DFT results

According to rev-vdW-DF2//r2SCAN+rVV10, atomic S adsorbed on α-quartz SiO2(0001) with 9.7 geminal silanols per nm² (coverage 0.70 per nm², reacted: SOH (with OH from the surface, on Si)) (remark: the same calculation in r2SCAN+rVV10 missed its lab check; other products may be lower) has a reaction energy for chemisorption from the gas, with reaction at the surface (negative = exothermic) of -1.28 eV.

At the RPBE-D3//r2SCAN+rVV10 level, atomic oxygen on an amorphous Al₂O₃ surface with 7.2 OH groups per nm² (coverage 0.90 per nm², reacted: O2H (with OH from the surface, on Al)) (remark: not checked against measurements; one small patch, and a learned potential made the glass; the surface is metastable, as it has a lower form; other products may be lower) shows a reaction energy for chemisorption from the gas, with reaction at the surface (negative = exothermic) of -1.95 eV.

According to HSE06-D3//r2SCAN+rVV10, SiHMe3 adsorbed on Si(100)-(2×1), with one F on each dimer atom (coverage 0.85 per nm², reacted: split into SiC3H9F (with F from the surface, unbound) and H (on Si), 1 Si-H bond opened) (remark: not checked against measurements; other products may be lower) has a reaction energy for chemisorption from the gas, with reaction at the surface (negative = exothermic) of -1.07 eV.